Calculations on MnPd<sub>4</sub>Ni (P-1, #2) with PBEsol yield a mean atomic volume of 13.7 Å³ per atom.
Calculations on CsRbNa<sub>4</sub>As<sub>2</sub> (Pmm2, #25) with WC yield a mean atomic volume of 32.3 Å³ per atom.